First-principles data

## the reaction cyclo[C(C(C)(CH3))CHCHC(C)CHCH]* + O* → cyclo[C(C(C)(CH3))CHCC(C)CHCH]* + OH* on Ru(10-11)
optB88-vdW//rev-vdW-DF2 results
remark: the same calculation in rev-vdW-DF2 missed its lab check
E_a relative to separately adsorbed reactants: 1.63 eV

## elementary step *Al(CH3)3I + *MoO2I → *Al(CH3)2I + *MoO2(CH3)I on the Mo(110) surface
r²SCAN+rVV10//rev-vdW-DF2 results
remark: the same calculation in rev-vdW-DF2 missed its lab check; an adsorbate has partly split; a pose with a barely broken bond is lower; a bond is so stretched that an adsorbate may be little more than its pieces; close to its periodic image, so may depend on the cell's size; the path may rise further; the barrier may be far too high, as the path may not begin at the reactant's lowest pose; only an estimate, as no saddle converged; a reactant or product has no intact minimum
E_a relative to separately adsorbed reactants: 0.32 eV

## cyclo[CCH2CH2CHCCHCH2CH](ads) + O(ads) → cyclo[CCCH2CH2CCHCH2CH](ads) + OH(ads) on Ir(111)
RPBE//rev-vdW-DF2 results
E_a relative to separately adsorbed reactants: 1.35 eV

## surface step RhCl3* + Si* → RhCl2* + SiCl* on the (111) face of rhodium
r²SCAN+rVV10//rev-vdW-DF2 results
remark: the same calculation in rev-vdW-DF2 missed its lab check; the barrier may be too low, as DFT didn't follow the whole path; the slab's lower magnetic state isn't used
E_a relative to separately adsorbed reactants: 0.26 eV